Computed values

Q: What does r²SCAN with spin–orbit coupling give for N2 W1 Zn1 (space group P6₃/mmc) (remark: The undoped crystal's own electrons and holes change the coefficient by 10 μV/K or more up to 10¹⁸ per cm³ at 600 K and up to 10¹⁹ at 900 K, and the second set's often at heavier doping and lower temperature too. Those values, of which some even have their sign reversed, hang on the gap, and on giving electrons and holes the same relaxation time. r2SCAN usually makes a gap too narrow. HSE06 gives these bands a gap of 0.95 eV)?
A: The thermopower S (undoped, a direction, 300 K) is -126 μV/K.

Q: What does HSE06 with spin–orbit coupling give for Al3 Mo1 (space group C2/m)?
A: The Seebeck coefficient S of the undoped material at 900 K along the principal axis of lowest conductivity is 63 μV/K.

Q: What does r²SCAN with spin–orbit coupling give for Au2 F8 Hg1 (space group P4/mcc)?
A: The thermopower S (undoped, T = 900 K) is -828 μV/K.

Q: What does HSE06 with spin–orbit coupling give for silver permanganate (AgMnO₄) (space group P2₁/c)?
A: The thermopower S (undoped, T = 600 K) is 271 μV/K.

Q: What does HSE06 with spin–orbit coupling give for molybdenum sulfide selenide (MoSeS) (space group P-3m1)?
A: The thermopower S (undoped, a direction, 600 K) is -102 μV/K.

Task: estimate the r²SCAN with spin–orbit coupling result for Ca4 N4 Si1 (space group P2₁/c) (remark: The holes are so heavy that they may hop rather than move in bands, which the calculation assumes).
Answer: thermopower S (undoped, T = 900 K) -950 μV/K

Task: estimate the HSE06 with spin–orbit coupling result for Bi2 Se5 Sn2 (space group P-3m1).
Answer: thermopower S (undoped, a direction, 300 K) -5 μV/K and thermopower S (undoped, a direction, 900 K) 44 μV/K

Task: estimate the r²SCAN with spin–orbit coupling result for K4 O5 U1 (space group P-1) (remark: The holes are so heavy that they may hop rather than move in bands, which the calculation assumes).
Answer: Seebeck coefficient along the maximum-conductivity direction at zero doping and T = 900 K 1162 μV/K, zero-doping Seebeck coefficient at 900 K in the second most conductive principal direction 1100 μV/K and Seebeck coefficient S of the undoped material at 900 K along the principal axis of lowest conductivity 1078 μV/K